Relaxed structures from a DFT study of C2H6 adsorbed on Al/Cu-terminated η2-CuAl(001) (axes b < c < a)

They can include metastable forms and reference structures, such as a clean host or a free molecule. Learned potentials proposed many of the starting structures, and made any amorphous part.

A slab (Al60C2Cu55H6), relaxed in rev-vdW-DF2 with the first 80 atoms held:
123
Lattice="11.861 0 0 -5.7262 10.3872 0 0 0 30" pbc="T T F"
Al 3.222 1.439 6
Cu 5.719 1.651 6.026
Al -0.295 3.516 6
Cu 2.202 3.728 6.026
Al 8.048 5.594 6
Cu -1.315 5.806 6.026
Al 4.531 7.671 6
Cu 7.028 7.883 6.026
Al 1.013 9.749 6
Cu 3.511 9.961 6.026
Al 8.217 1.863 6.053
Al 4.699 3.94 6.053
Al 1.182 6.018 6.053
Al -2.335 8.095 6.053
Al 6.008 10.173 6.053
Cu 1.074 1.818 7.314
Cu 9.417 3.895 7.314
Cu 5.9 5.973 7.314
Cu 2.382 8.05 7.314
Cu -1.135 10.128 7.314
Cu 10.333 1.429 7.399
Cu 6.815 3.507 7.399
Cu 3.298 5.584 7.399
Cu -0.219 7.662 7.399
Cu -3.737 9.739 7.399
Al 5.745 1.694 8.638
Al 2.228 3.772 8.638
Al -1.29 5.849 8.638
Al 7.054 7.926 8.638
Al 3.536 10.004 8.638
Al 2.954 0.985 8.86
Al -0.563 3.063 8.86
Al 7.78 5.14 8.86
Al 4.263 7.217 8.86
Al 0.745 9.295 8.86
Al 0.163 0.276 9.083
Al 8.507 2.353 9.083
Al 4.989 4.431 9.083
Al 1.472 6.508 9.083
Al -2.046 8.586 9.083
Cu 7.436 0.541 10.321
Cu 3.919 2.618 10.321
Cu 0.401 4.696 10.321
Cu -3.116 6.773 10.321
Cu 5.227 8.851 10.321
Cu 4.834 0.152 10.406
Cu 1.317 2.229 10.406
Cu -2.201 4.307 10.406
Cu 6.143 6.384 10.406
Cu 2.625 8.462 10.406
Al 9.552 0.107 11.668
Cu 0.189 0.319 11.694
Al 2.686 0.531 11.72
Al 6.035 2.185 11.668
Cu 8.532 2.397 11.694
Al -0.832 2.608 11.72
Al 2.517 4.262 11.668
Cu 5.015 4.474 11.694
Al 7.512 4.686 11.72
Al -1 6.34 11.668
Cu 1.497 6.551 11.694
Al 3.995 6.763 11.72
Al -4.518 8.417 11.668
Cu -2.02 8.629 11.694
Al 0.477 8.841 11.72
Cu 7.404 0.486 12.982
Cu 3.886 2.564 12.982
Cu 0.369 4.641 12.982
Cu -3.148 6.718 12.982
Cu 5.195 8.796 12.982
Cu 4.802 0.097 13.067
Cu 1.284 2.175 13.067
Cu -2.233 4.252 13.067
Cu 6.111 6.33 13.067
Cu 2.593 8.407 13.067
Al 0.214 0.362 14.305
Al 8.557 2.44 14.305
Al 5.04 4.517 14.305
Al 1.523 6.595 14.305
Al -1.995 8.672 14.305
Al 5.783 1.76 14.535
Al 2.269 3.841 14.529
Al -1.251 5.915 14.535
Al 7.093 7.993 14.535
Al 3.574 10.068 14.538
Al 2.986 1.04 14.761
Al -0.53 3.118 14.762
Al 7.813 5.194 14.761
Al 4.296 7.271 14.76
Al 0.776 9.35 14.759
Cu 10.254 1.296 16.075
Cu 6.736 3.373 16.075
Cu 3.217 5.45 16.078
Cu -0.298 7.527 16.076
Cu -3.815 9.605 16.075
Cu 7.699 0.987 16.184
Cu 4.181 3.063 16.185
Cu 0.664 5.14 16.182
Cu -2.853 7.218 16.185
Cu 5.49 9.296 16.183
Al 0.591 0.999 17.127
Al 8.936 3.081 17.122
Al 5.419 5.159 17.122
Al 1.904 7.241 17.118
Al -1.616 9.311 17.125
Cu 3.051 1.147 17.269
Al 5.521 1.317 17.316
Cu -0.467 3.226 17.272
Al 2 3.386 17.3
Cu 7.877 5.304 17.269
Al -1.514 5.47 17.314
Cu 4.361 7.383 17.268
Al 6.83 7.549 17.315
Cu 0.842 9.462 17.267
Al 3.313 9.627 17.319
H 0.985 6.173 19.599
H 3.12 4.791 19.8
H 2.277 7.104 20.399
C 1.628 6.221 20.496
H 1.791 4.056 20.728
C 2.441 4.941 20.657
H 0.96 6.391 21.354
H 3.065 4.97 21.562

A slab (Al60C2Cu55H6), relaxed in rev-vdW-DF2 with the first 80 atoms held:
123
Lattice="11.861 0 0 -5.7262 10.3872 0 0 0 30" pbc="T T F"
Al 3.222 1.439 6
Cu 5.719 1.651 6.026
Al -0.295 3.516 6
Cu 2.202 3.728 6.026
Al 8.048 5.594 6
Cu -1.315 5.806 6.026
Al 4.531 7.671 6
Cu 7.028 7.883 6.026
Al 1.013 9.749 6
Cu 3.511 9.961 6.026
Al 8.217 1.863 6.053
Al 4.699 3.94 6.053
Al 1.182 6.018 6.053
Al -2.335 8.095 6.053
Al 6.008 10.173 6.053
Cu 1.074 1.818 7.314
Cu 9.417 3.895 7.314
Cu 5.9 5.973 7.314
Cu 2.382 8.05 7.314
Cu -1.135 10.128 7.314
Cu 10.333 1.429 7.399
Cu 6.815 3.507 7.399
Cu 3.298 5.584 7.399
Cu -0.219 7.662 7.399
Cu -3.737 9.739 7.399
Al 5.745 1.694 8.638
Al 2.228 3.772 8.638
Al -1.29 5.849 8.638
Al 7.054 7.926 8.638
Al 3.536 10.004 8.638
Al 2.954 0.985 8.86
Al -0.563 3.063 8.86
Al 7.78 5.14 8.86
Al 4.263 7.217 8.86
Al 0.745 9.295 8.86
Al 0.163 0.276 9.083
Al 8.507 2.353 9.083
Al 4.989 4.431 9.083
Al 1.472 6.508 9.083
Al -2.046 8.586 9.083
Cu 7.436 0.541 10.321
Cu 3.919 2.618 10.321
Cu 0.401 4.696 10.321
Cu -3.116 6.773 10.321
Cu 5.227 8.851 10.321
Cu 4.834 0.152 10.406
Cu 1.317 2.229 10.406
Cu -2.201 4.307 10.406
Cu 6.143 6.384 10.406
Cu 2.625 8.462 10.406
Al 9.552 0.107 11.668
Cu 0.189 0.319 11.694
Al 2.686 0.531 11.72
Al 6.035 2.185 11.668
Cu 8.532 2.397 11.694
Al -0.832 2.608 11.72
Al 2.517 4.262 11.668
Cu 5.015 4.474 11.694
Al 7.512 4.686 11.72
Al -1 6.34 11.668
Cu 1.497 6.551 11.694
Al 3.995 6.763 11.72
Al -4.518 8.417 11.668
Cu -2.02 8.629 11.694
Al 0.477 8.841 11.72
Cu 7.404 0.486 12.982
Cu 3.886 2.564 12.982
Cu 0.369 4.641 12.982
Cu -3.148 6.718 12.982
Cu 5.195 8.796 12.982
Cu 4.802 0.097 13.067
Cu 1.284 2.175 13.067
Cu -2.233 4.252 13.067
Cu 6.111 6.33 13.067
Cu 2.593 8.407 13.067
Al 0.214 0.362 14.305
Al 8.557 2.44 14.305
Al 5.04 4.517 14.305
Al 1.523 6.595 14.305
Al -1.995 8.672 14.305
Al 5.784 1.76 14.535
Al 2.267 3.838 14.535
Al -1.252 5.913 14.538
Al 7.092 7.993 14.535
Al 3.578 10.073 14.529
Al 2.987 1.039 14.761
Al -0.53 3.116 14.76
Al 7.811 5.195 14.759
Al 4.294 7.273 14.761
Al 0.779 9.35 14.762
Cu 10.252 1.295 16.078
Cu 6.737 3.372 16.076
Cu 3.22 5.45 16.075
Cu -0.298 7.528 16.075
Cu -3.816 9.605 16.075
Cu 7.699 0.985 16.182
Cu 4.182 3.063 16.185
Cu 0.664 5.141 16.183
Cu -2.854 7.219 16.184
Cu 5.49 9.295 16.184
Al 0.592 1.004 17.121
Al 8.939 3.086 17.119
Al 5.419 5.156 17.125
Al 1.899 7.231 17.127
Al -1.616 9.313 17.122
Cu 3.05 1.149 17.269
Al 5.521 1.315 17.315
Cu -0.465 3.228 17.268
Al 2.004 3.394 17.314
Cu 7.877 5.307 17.267
Al -1.513 5.472 17.319
Cu 4.36 7.379 17.269
Al 6.829 7.549 17.316
Cu 0.842 9.459 17.272
Al 3.309 9.618 17.3
H 8.054 1.998 19.606
H 10.179 0.599 19.791
H 9.366 2.926 20.378
C 8.71 2.05 20.493
C 9.515 0.765 20.656
H 3.132 10.273 20.747
H 8.057 2.235 21.359
H 10.153 0.799 21.551

A slab (Al60C2Cu55H6), relaxed in rev-vdW-DF2 with the first 80 atoms held:
123
Lattice="11.861 0 0 -5.7262 10.3872 0 0 0 30" pbc="T T F"
Al 3.222 1.439 6
Cu 5.719 1.651 6.026
Al -0.295 3.516 6
Cu 2.202 3.728 6.026
Al 8.048 5.594 6
Cu -1.315 5.806 6.026
Al 4.531 7.671 6
Cu 7.028 7.883 6.026
Al 1.013 9.749 6
Cu 3.511 9.961 6.026
Al 8.217 1.863 6.053
Al 4.699 3.94 6.053
Al 1.182 6.018 6.053
Al -2.335 8.095 6.053
Al 6.008 10.173 6.053
Cu 1.074 1.818 7.314
Cu 9.417 3.895 7.314
Cu 5.9 5.973 7.314
Cu 2.382 8.05 7.314
Cu -1.135 10.128 7.314
Cu 10.333 1.429 7.399
Cu 6.815 3.507 7.399
Cu 3.298 5.584 7.399
Cu -0.219 7.662 7.399
Cu -3.737 9.739 7.399
Al 5.745 1.694 8.638
Al 2.228 3.772 8.638
Al -1.29 5.849 8.638
Al 7.054 7.926 8.638
Al 3.536 10.004 8.638
Al 2.954 0.985 8.86
Al -0.563 3.063 8.86
Al 7.78 5.14 8.86
Al 4.263 7.217 8.86
Al 0.745 9.295 8.86
Al 0.163 0.276 9.083
Al 8.507 2.353 9.083
Al 4.989 4.431 9.083
Al 1.472 6.508 9.083
Al -2.046 8.586 9.083
Cu 7.436 0.541 10.321
Cu 3.919 2.618 10.321
Cu 0.401 4.696 10.321
Cu -3.116 6.773 10.321
Cu 5.227 8.851 10.321
Cu 4.834 0.152 10.406
Cu 1.317 2.229 10.406
Cu -2.201 4.307 10.406
Cu 6.143 6.384 10.406
Cu 2.625 8.462 10.406
Al 9.552 0.107 11.668
Cu 0.189 0.319 11.694
Al 2.686 0.531 11.72
Al 6.035 2.185 11.668
Cu 8.532 2.397 11.694
Al -0.832 2.608 11.72
Al 2.517 4.262 11.668
Cu 5.015 4.474 11.694
Al 7.512 4.686 11.72
Al -1 6.34 11.668
Cu 1.497 6.551 11.694
Al 3.995 6.763 11.72
Al -4.518 8.417 11.668
Cu -2.02 8.629 11.694
Al 0.477 8.841 11.72
Cu 7.404 0.486 12.982
Cu 3.886 2.564 12.982
Cu 0.369 4.641 12.982
Cu -3.148 6.718 12.982
Cu 5.195 8.796 12.982
Cu 4.802 0.097 13.067
Cu 1.284 2.175 13.067
Cu -2.233 4.252 13.067
Cu 6.111 6.33 13.067
Cu 2.593 8.407 13.067
Al 0.214 0.362 14.305
Al 8.557 2.44 14.305
Al 5.04 4.517 14.305
Al 1.523 6.595 14.305
Al -1.995 8.672 14.305
Al 5.783 1.758 14.538
Al 2.267 3.838 14.534
Al -1.25 5.916 14.533
Al 7.093 7.994 14.533
Al 3.575 10.071 14.534
Al 2.984 1.04 14.76
Al -0.532 3.118 14.762
Al 7.812 5.194 14.759
Al 4.296 7.272 14.761
Al 0.779 9.348 14.759
Cu 10.254 1.295 16.075
Cu 6.737 3.373 16.075
Cu 3.219 5.45 16.075
Cu -0.299 7.527 16.076
Cu -3.816 9.604 16.077
Cu 7.698 0.986 16.184
Cu 4.182 3.063 16.184
Cu 0.665 5.14 16.184
Cu -2.853 7.218 16.181
Cu 5.489 9.296 16.183
Al 0.593 1.001 17.125
Al 8.936 3.08 17.123
Al 5.418 5.158 17.124
Al 1.9 7.234 17.125
Al -1.615 9.314 17.122
Cu 3.051 1.15 17.268
Al 5.522 1.315 17.319
Cu -0.466 3.226 17.27
Al 2.005 3.393 17.314
Cu 7.878 5.305 17.267
Al -1.513 5.469 17.308
Cu 4.359 7.381 17.27
Al 6.829 7.548 17.309
Cu 0.843 9.459 17.267
Al 3.312 9.625 17.314
H -1.268 7.902 19.882
H -2.74 8.907 19.873
H -3.333 6.459 20.234
C -2.113 8.248 20.499
C -2.92 7.075 21.048
H -1.694 8.871 21.303
H -2.297 6.42 21.675
H -3.764 7.421 21.663

A slab (Al60C2Cu55H6), relaxed in rev-vdW-DF2 with the first 80 atoms held:
123
Lattice="11.861 0 0 -5.7262 10.3872 0 0 0 30" pbc="T T F"
Al 3.222 1.439 6
Cu 5.719 1.651 6.026
Al -0.295 3.516 6
Cu 2.202 3.728 6.026
Al 8.048 5.594 6
Cu -1.315 5.806 6.026
Al 4.531 7.671 6
Cu 7.028 7.883 6.026
Al 1.013 9.749 6
Cu 3.511 9.961 6.026
Al 8.217 1.863 6.053
Al 4.699 3.94 6.053
Al 1.182 6.018 6.053
Al -2.335 8.095 6.053
Al 6.008 10.173 6.053
Cu 1.074 1.818 7.314
Cu 9.417 3.895 7.314
Cu 5.9 5.973 7.314
Cu 2.382 8.05 7.314
Cu -1.135 10.128 7.314
Cu 10.333 1.429 7.399
Cu 6.815 3.507 7.399
Cu 3.298 5.584 7.399
Cu -0.219 7.662 7.399
Cu -3.737 9.739 7.399
Al 5.745 1.694 8.638
Al 2.228 3.772 8.638
Al -1.29 5.849 8.638
Al 7.054 7.926 8.638
Al 3.536 10.004 8.638
Al 2.954 0.985 8.86
Al -0.563 3.063 8.86
Al 7.78 5.14 8.86
Al 4.263 7.217 8.86
Al 0.745 9.295 8.86
Al 0.163 0.276 9.083
Al 8.507 2.353 9.083
Al 4.989 4.431 9.083
Al 1.472 6.508 9.083
Al -2.046 8.586 9.083
Cu 7.436 0.541 10.321
Cu 3.919 2.618 10.321
Cu 0.401 4.696 10.321
Cu -3.116 6.773 10.321
Cu 5.227 8.851 10.321
Cu 4.834 0.152 10.406
Cu 1.317 2.229 10.406
Cu -2.201 4.307 10.406
Cu 6.143 6.384 10.406
Cu 2.625 8.462 10.406
Al 9.552 0.107 11.668
Cu 0.189 0.319 11.694
Al 2.686 0.531 11.72
Al 6.035 2.185 11.668
Cu 8.532 2.397 11.694
Al -0.832 2.608 11.72
Al 2.517 4.262 11.668
Cu 5.015 4.474 11.694
Al 7.512 4.686 11.72
Al -1 6.34 11.668
Cu 1.497 6.551 11.694
Al 3.995 6.763 11.72
Al -4.518 8.417 11.668
Cu -2.02 8.629 11.694
Al 0.477 8.841 11.72
Cu 7.404 0.486 12.982
Cu 3.886 2.564 12.982
Cu 0.369 4.641 12.982
Cu -3.148 6.718 12.982
Cu 5.195 8.796 12.982
Cu 4.802 0.097 13.067
Cu 1.284 2.175 13.067
Cu -2.233 4.252 13.067
Cu 6.111 6.33 13.067
Cu 2.593 8.407 13.067
Al 0.214 0.362 14.305
Al 8.557 2.44 14.305
Al 5.04 4.517 14.305
Al 1.523 6.595 14.305
Al -1.995 8.672 14.305
Al 5.784 1.76 14.535
Al 2.268 3.841 14.529
Al -1.251 5.915 14.535
Al 7.092 7.991 14.538
Al 3.575 10.07 14.535
Al 2.986 1.041 14.762
Al -0.53 3.117 14.761
Al 7.813 5.193 14.76
Al 4.293 7.272 14.76
Al 0.777 9.35 14.761
Cu 10.253 1.296 16.075
Cu 6.735 3.373 16.077
Cu 3.219 5.449 16.077
Cu -0.298 7.528 16.075
Cu -3.816 9.606 16.075
Cu 7.698 0.986 16.185
Cu 4.18 3.063 16.182
Cu 0.663 5.141 16.184
Cu -2.853 7.218 16.184
Cu 5.49 9.296 16.183
Al 0.59 1 17.127
Al 8.934 3.081 17.125
Al 5.421 5.163 17.12
Al 1.902 7.237 17.12
Al -1.616 9.313 17.122
Cu 3.05 1.149 17.272
Al 5.521 1.316 17.315
Cu -0.469 3.226 17.269
Al 1.998 3.386 17.299
Cu 7.879 5.305 17.268
Al -1.512 5.471 17.316
Cu 4.36 7.384 17.267
Al 6.831 7.55 17.319
Cu 0.842 9.459 17.269
Al 3.313 9.627 17.315
H 4.822 3.861 19.617
H 2.629 5.154 19.777
H 5.069 5.444 20.4
C 4.568 4.469 20.503
C 3.057 4.627 20.646
H 2.555 3.651 20.726
H 5.008 3.959 21.373
H 2.795 5.21 21.541

A slab (Al60C2Cu55H6), relaxed in rev-vdW-DF2 with the first 80 atoms held:
123
Lattice="11.861 0 0 -5.7262 10.3872 0 0 0 30" pbc="T T F"
Al 3.222 1.439 6
Cu 5.719 1.651 6.026
Al -0.295 3.516 6
Cu 2.202 3.728 6.026
Al 8.048 5.594 6
Cu -1.315 5.806 6.026
Al 4.531 7.671 6
Cu 7.028 7.883 6.026
Al 1.013 9.749 6
Cu 3.511 9.961 6.026
Al 8.217 1.863 6.053
Al 4.699 3.94 6.053
Al 1.182 6.018 6.053
Al -2.335 8.095 6.053
Al 6.008 10.173 6.053
Cu 1.074 1.818 7.314
Cu 9.417 3.895 7.314
Cu 5.9 5.973 7.314
Cu 2.382 8.05 7.314
Cu -1.135 10.128 7.314
Cu 10.333 1.429 7.399
Cu 6.815 3.507 7.399
Cu 3.298 5.584 7.399
Cu -0.219 7.662 7.399
Cu -3.737 9.739 7.399
Al 5.745 1.694 8.638
Al 2.228 3.772 8.638
Al -1.29 5.849 8.638
Al 7.054 7.926 8.638
Al 3.536 10.004 8.638
Al 2.954 0.985 8.86
Al -0.563 3.063 8.86
Al 7.78 5.14 8.86
Al 4.263 7.217 8.86
Al 0.745 9.295 8.86
Al 0.163 0.276 9.083
Al 8.507 2.353 9.083
Al 4.989 4.431 9.083
Al 1.472 6.508 9.083
Al -2.046 8.586 9.083
Cu 7.436 0.541 10.321
Cu 3.919 2.618 10.321
Cu 0.401 4.696 10.321
Cu -3.116 6.773 10.321
Cu 5.227 8.851 10.321
Cu 4.834 0.152 10.406
Cu 1.317 2.229 10.406
Cu -2.201 4.307 10.406
Cu 6.143 6.384 10.406
Cu 2.625 8.462 10.406
Al 9.552 0.107 11.668
Cu 0.189 0.319 11.694
Al 2.686 0.531 11.72
Al 6.035 2.185 11.668
Cu 8.532 2.397 11.694
Al -0.832 2.608 11.72
Al 2.517 4.262 11.668
Cu 5.015 4.474 11.694
Al 7.512 4.686 11.72
Al -1 6.34 11.668
Cu 1.497 6.551 11.694
Al 3.995 6.763 11.72
Al -4.518 8.417 11.668
Cu -2.02 8.629 11.694
Al 0.477 8.841 11.72
Cu 7.404 0.486 12.982
Cu 3.886 2.564 12.982
Cu 0.369 4.641 12.982
Cu -3.148 6.718 12.982
Cu 5.195 8.796 12.982
Cu 4.802 0.097 13.067
Cu 1.284 2.175 13.067
Cu -2.233 4.252 13.067
Cu 6.111 6.33 13.067
Cu 2.593 8.407 13.067
Al 0.214 0.362 14.305
Al 8.557 2.44 14.305
Al 5.04 4.517 14.305
Al 1.523 6.595 14.305
Al -1.995 8.672 14.305
Al 5.783 1.759 14.538
Al 2.266 3.838 14.535
Al -1.249 5.918 14.529
Al 7.093 7.992 14.535
Al 3.576 10.07 14.535
Al 2.984 1.04 14.76
Al -0.532 3.118 14.761
Al 7.814 5.195 14.762
Al 4.295 7.272 14.761
Al 0.779 9.348 14.76
Cu 10.255 1.295 16.075
Cu 6.737 3.373 16.075
Cu 3.219 5.451 16.075
Cu -0.3 7.527 16.078
Cu -3.815 9.604 16.077
Cu 7.699 0.986 16.183
Cu 4.182 3.064 16.184
Cu 0.664 5.14 16.184
Cu -2.853 7.217 16.183
Cu 5.491 9.295 16.185
Al 0.594 1.002 17.125
Al 8.934 3.077 17.127
Al 5.419 5.159 17.122
Al 1.902 7.237 17.12
Al -1.613 9.318 17.119
Cu 3.051 1.152 17.267
Al 5.522 1.317 17.319
Cu -0.466 3.224 17.269
Al 2.003 3.394 17.316
Cu 7.877 5.304 17.272
Al -1.517 5.463 17.301
Cu 4.36 7.382 17.269
Al 6.83 7.547 17.315
Cu 0.844 9.46 17.267
Al 3.314 9.627 17.315
H -2.475 8.215 19.613
H -0.296 6.901 19.785
H -1.196 9.195 20.378
C -1.816 8.293 20.496
H -1.581 6.137 20.75
C -0.96 7.041 20.654
H -2.471 8.451 21.366
H -0.318 7.101 21.545
